{"compound": "amorphous hydrogenated silicon carbonitride (a-SiCN:H) containing 39 at.% hydrogen (Si₃₆N₂₂C₂₈H₅₄ model)", "system": "reaction Si-N + CH3OH → Si-OCH3 + H-N of one molecule with one Si-N bond, single bond of length 1.75 Å chosen for a low saddle-point energy, nearest neighbours 1 H and 3 N for the attacked Si and 3 Si for the leaving N, angles to the bond at the latter 113° and 122°", "method": "transition-state theory on r2SCAN+rVV10", "remark": "not checked against measurements; the glass is a bond-switching model; the highest of 2 saddles; no tunnelling or back reaction", "log10 of the prefactor in s⁻¹ (including the zero-point term, 25 °C)": 12.9, "log10 of the rate constant in s⁻¹ (once the molecule is beside the bond, 400 °C)": 4.7, "log10 of the rate per bond in s⁻¹ (in equilibrium with the gas at 1 bar, 400 °C)": 1.9, "log10 of the prefactor in s⁻¹ (including the zero-point term, 400 °C)": 11.8, "log10 of the rate constant in s⁻¹ (once the molecule is beside the bond, 900 °C)": 7.3, "log10 of the rate per bond in s⁻¹ (in equilibrium with the gas at 1 bar, 900 °C)": 3.2}
{"compound": "amorphous carbon-doped silicon oxide (SiCOH) with a methyl/Si molar ratio of two thirds (represented by Si₂₇C₁₈O₄₅H₅₄)", "system": "reaction Si-CH3 + H2O → Si-OH + CH4 of one molecule with one Si-CH3 bond, scission of a representative 1.83 Å bond, with 3 O and 1 C around the attacked silicon and 3 H and 1 Si around the leaving carbon, whose other bonds lie 108°, 111° and 113° from it", "method": "transition-state theory on r2SCAN+rVV10", "remark": "not checked against measurements; the glass is a bond-switching model; no tunnelling or back reaction", "log10 of the prefactor in s⁻¹ (including the zero-point term, 900 °C)": 12.2}